DFT results

cubic Cd4Te3Se [P-43m], point defect Vac_Se | DD-RSH-CAM (remark: further charges may be stable) | E(2+/0) - E_VBM 1.23 eV | E_CBM - E(2+/0) 0.61 eV
orthorhombic Ba2Ga6O11 [Pnnm], point defect K_Ba, Wyckoff site 4g, x = 0.03, y = 0.15, z = 0, growth conditions minimizing the defect's E_form | r²SCAN with HSE06 band edges (remark: further charges may be stable) | formation energy for EF in the middle of the band gap 0.21 eV
hexagonal GeSb2Te4 [R-3m], (10-14) surface, ending in half a plane of Ge over Te, from the bulk band edges | r²SCAN+rVV10 | IP 4.57 eV
GeS [P4/nmm], (103) surface, ending in S over Ge | r²SCAN+rVV10 | theoretical surface bandgap Eg 0.63 eV
monoclinic LaAs2 (lanthanum diarsenide) [P21/c], point defect Sn_As, 4e site (0.28, 0.62, 0.45) | r²SCAN+rVV10 with HSE06 band edges | acceptor ionization energy (0/1-) 0.16 eV | E_CBM - E(0/1-) 0.24 eV
K3Al2As3 [P21/m], Si on Al's site, in the growth that favours it most | r²SCAN+rVV10 with HSE06 band edges | defect formation energy at the valence band maximum (q = +1) -0.21 eV | defect formation energy at the valence band maximum (q = 0) 1.31 eV | defect formation energy at the valence band maximum (q = -1) 2.98 eV
Pd(IO3)2 [Pbca], O vacancy, site 8c at 0.18 -0.01 0.45 | DD-RSH-CAM | acceptor ionization energy (0/1-) 2.81 eV | E_CBM - E(0/1-) 1.50 eV
NiAs-type niobium monosulfide, (10-10) surface plane, S termination above 2 Nb | r2SCAN | work function φ 4.07 eV
cubic scandium oxide [Ia-3], N_O–Si_Sc pair | r2SCAN (remark: N_O–Si_Sc(+6) may not be converged; the host may rearrange around N_O–Si_Sc(+6)) | E(6+/5+) - E_VBM -0.07 eV
Si2N2O (disilicon dinitride oxide), Co_i migration, orthorhombic, neutral, unpaired electrons: 1 | RPA+ on HSE06's orbitals (remark: this method missed its lab check) | diffusion barrier along [0 0 1] 0.55 eV
monoclinic BiS2 (bismuth disulfide) [P21], (101) surface plane, S termination above Bi, from the bulk band edges | HSE06 | IP 5.63 eV
α-Ga4GeO8, point defect F_O, 4i site at (0.16, 0, 0.22), under the growth conditions most favorable for the defect | r²SCAN with HSE06 band edges | defect formation energy at the valence band maximum (q = +1) -2.56 eV | defect formation energy at the valence band maximum (q = 0) 1.65 eV | defect formation energy at the valence band maximum (q = -1) 6.48 eV